Calculated properties

PBEsol run on ordered Na0.5Li0.5AlO2 (#12), (010)-oriented surface, 5.7-Å-thick slab finished: ⟨dNN⟩ = 1.862 angstrom, slab thickness between the outermost nuclei = 5.030 angstrom, minimum atomic pair distance r_min = 1.752 angstrom
PBEsol run on FeNiTe2 (#164), (11-20)-oriented surface, 5.8-Å-thick slab (remark: doubtful) finished: ⟨dNN⟩ = 2.445 angstrom, slab thickness between the outermost nuclei = 4.037 angstrom, minimum atomic pair distance r_min = 2.397 angstrom